Simulation summary

YPt2B (P6_222, no. 180), temperature: 1600 by PET-MAD, by classical dynamics → mean αL (300–1600 K) from uMLIP molecular dynamics 10.7 ppm/°C